Task: estimate the r²SCAN+rVV10 result for C$_{7}$H$_{17}$Cl$_{3}$NOTa in #2.
Answer: V$_{zz}$ at the N nucleus 4.68 ×10²¹ V/m², asymmetry parameter of the electric field gradient at N 0.64, unsigned quadrupole coupling constant (QCC) of N 2.31 MHz, highest N NQR frequency 2.11 MHz, V$_{zz}$ at the Ta nucleus -23.4 ×10²¹ V/m² and asymmetry parameter of the electric field gradient at Ta 0.91

Task: estimate the r²SCAN result for Cs$_{2}$Al$_{2}$Si$_{3}$O$_{10}$ in #43.
Answer: V$_{zz}$ at the Cs nucleus 3.17 ×10²¹ V/m², asymmetry parameter of the electric field gradient at Cs 0.39, unsigned quadrupole coupling constant (QCC) of Cs 0.263 MHz, highest Cs NQR frequency 0.055 MHz, V$_{zz}$ at the Al nucleus 0.29 ×10²¹ V/m² and asymmetry parameter of the electric field gradient at Al 0.98